DFT results

We ran PET-OMat-S (machine-learned potential) on monoclinic YSc₂N₃ (C2/m) (+0.5% (100) biaxial strain) and found that its volume per atom is 12.7 A^3/atom.

When Li8VO6 (R-3) (+1.5% biaxial strain in the (0001) plane) is calculated with PW91, the largest single-site spin moment (m_max) is 0.943 μB.

We ran GGA-PBE on zinc-blende SnGe and found that its energy relative to the P3m1 phase is -45.62 meV per atom.

We ran PET-OMat-S (machine-learned potential) on monoclinic ZrMoPt₄Si₆ (Pm) (remark: without LO-TO splitting) and found that its highest phonon wavenumber at q = 0 (without LO–TO splitting) is 396 cm^-1.